DFT results

At the HSE06 level, Sb-site Ga in Pd5Cu2Sb (palladium copper antimonide) (space group Fmmm) (1 in every 4 substituted) shows a density of states within about 0.4 eV of the Fermi level of 0.284 states/eV per atom.

According to HSE06, Mg-site Li in Mg-Au-Ag compound Mg2AuAg (space group Fm-3m) (1 in every 16 substituted) has a density of states within about 0.4 eV of the Fermi level of 0.236 states/eV per atom.

According to HSE06, a neutral Ru vacancy in La2RuFeSi4 (space group Amm2) (32-atom cell) has a density of states within about 0.4 eV of the Fermi level of 0.356 states/eV per atom.

At the r2SCAN+rVV10 level, a neutral Y self-interstitial in Y5Ni2As (yttrium nickel arsenide) (space group Fmmm) (32-atom supercell) shows a density of states within about 0.4 eV of the Fermi level of 0.786 states/eV per atom.

According to LDA, Zr4GaGe7 (zirconium gallium germanide) (space group C2) has a density of states within about 0.4 eV of the Fermi level of 0.244 states/eV per atom.

According to HSE06, HfPo(11-20) (space group P63/mmc) (9.3 Å thick film) has a density of states within about 0.4 eV of the Fermi level of 0.431 states/eV per atom.

At the PBEsol level, the Mo-Co compound MoCo3 (space group I4/mmm) shows a density of states within about 0.4 eV of the Fermi level of 1.139 states/eV per atom, a spin polarisation near the Fermi level of -15.76 % and a largest spin moment on one atom of 0.958 μB.

According to HSEsol, In3Sn (space group Pm-3m) (remark: doubtful) has a density of states within about 0.4 eV of the Fermi level of 0.491 states/eV per atom.